1. scandium carbodiimide in R3̄c: r2SCAN shifted to the HSE06 gap photon energy at which the direct absorption coefficient reaches 1 μm⁻¹ 4.71 eV, calculated blueshift of the absorption onset from the bandgap 0.04 eV, photon energy at which the direct absorption coefficient reaches 10 μm⁻¹ 4.71 eV, optical absorption coefficient for vertical transitions at a wavelength of 589 nm 0.00 per μm, η_max of an ideal 0.5 μm thick solar cell (direct transitions only) 0.0 %
2. SrAgSb₂ in P4/nmm: r2SCAN+rVV10 unscreened intraband plasma energy 4.12 eV, lowest unscreened intraband plasma energy over electric-field directions 2.45 eV, lowest plasmon energy ħω_pl 2.48 eV, width of the transparency window above the plasmon 0.00 eV, localised surface plasmon Q factor (−ε_1/ε_2) for 633 nm light 1.4, solar absorptance of an opaque sample 39 %
3. YNbPt₆ in P4/mmm: r2SCAN meta-GGA CIELAB lightness L* 82, CIELAB a* (+ red, − green) -2, b* (CIELAB color) -1, chroma (C*_ab) 2
4. WMo₃Se₂S₆ in P3m1: r2SCAN+rVV10 average volume per atom 18.7 Å³/atom
5. chromium(II,III) oxide in I4₁/amd: r2SCAN+U G-modulus 72.4 GPa, E 190 GPa, Poisson's ratio 0.31, volumetric mass density 5.02 g/cm3, inverse volume compressibility 154 GPa, universal elastic anisotropy index 0.57
6. NaLuZn₂F₈ in I422: r2SCAN meta-GGA 2p-projected electron count per F site in the occupied bands 5.7, occupied F 2p band center relative to the valence band maximum -2.63 eV
7. Ca₂Ag₅Ga₃ in Cmc2₁: r2SCAN meta-GGA Ca 3d partial density of states at the Fermi level per eV per Ca atom 0.39, Ag 4d partial density of states at the Fermi level per eV per Ag atom 0.056, Ga 4s partial density of states at the Fermi level per eV per Ga atom 0.045, Ga 4p partial density of states at the Fermi level per eV per Ga atom 0.65
8. ordered BaIn₀.₅Ga₃.₅ in P4̄m2: r2SCAN meta-GGA G-modulus 33.0 GPa, E 81.8 GPa, Poisson's ratio 0.24, volumetric mass density 6.26 g/cm3, inverse volume compressibility 51.9 GPa, universal elastic anisotropy index 0.20